Calculated properties

Task: estimate the GGA-PBEsol result for CuInSn [R-3m] (remark: doubtful).
Answer: energy difference ΔE with respect to the F-43m phase -0.13 meV per atom